First-principles data

Mo4S5Se2Te (space group Pm), sheet, 3 layers
functional: SCAN+rVV10
remark: doubtful
ionization energy: 4.38 eV

orthorhombic Cu<sub>2</sub>SiS<sub>3</sub> (space group Cmc2<sub>1</sub>, No. 36), (100)-oriented surface, 16.2 Å slab
functional: PBEsol
ionization energy: 5.12 eV

In4AlP5 (space group I-4m2), (100) surface, 4.1 Å film
functional: PBEsol
ionization energy: 5.43 eV

hexagonal RbZnP (space group P-6m2, No. 187), (11-20)-oriented surface, 6.1 Å slab
functional: PBEsol
ionization energy: 3.70 eV

trigonal SrMg<sub>2</sub>F<sub>6</sub> (space group P-31m, No. 162), (11-20)-oriented surface, 10.5 Å slab
functional: HSE06
ionization energy: 9.93 eV

monoclinic tungsten difluoride dioxide (space group Cc, No. 9), sheet, 1 ML
functional: rev-vdW-DF2
ionization energy: 9.03 eV

monoclinic ScInCrF<sub>6</sub> (space group C2, No. 5), (100)-oriented surface, 11.6 Å slab
functional: r2SCAN
ionization energy: 5.25 eV

orthorhombic CdZnSe<sub>2</sub> (space group Pmn2<sub>1</sub>, No. 31), (100)-oriented surface, 8.2 Å slab
functional: r2SCAN
ionization energy: 6.11 eV

tetragonal SrZnF<sub>4</sub> (space group I4<sub>1</sub>/a, No. 88), (001)-oriented surface, 8.7 Å slab
functional: r2SCAN
ionization energy: 8.31 eV

hexagonal Na3P (space group P63/mmc), (10-10) surface, 4.3 Å film
functional: PBEsol
ionization energy: 2.27 eV

In<sub>4</sub>Se<sub>3</sub>S, sheet
functional: r2SCAN+rVV10
remark: doubtful
ionization energy: 6.28 eV

tetragonal Rb<sub>2</sub>PBr<sub>5</sub> (space group I4mm, No. 107), (100)-oriented surface, 11.6 Å slab
functional: PBEsol
ionization energy: 5.73 eV

monoclinic KTcO<sub>3</sub> (space group P2<sub>1</sub>/m, No. 11), (001)-oriented surface, 13.0 Å slab
functional: HSE06
ionization energy: 4.69 eV

uranyl metaborate, Be on the B site (BeB) in a sheet, 1 of 6 replaced
functional: HSE06
ionization energy: 9.09 eV

InSnI3 (space group C2/m), (110) surface, 8.6 Å film
functional: LDA
ionization energy: 5.82 eV

monoclinic Pb<sub>3</sub>S<sub>2</sub>Te (space group C2/c, No. 15), (010)-oriented surface, 19.5 Å slab
functional: HSE06
ionization energy: 4.88 eV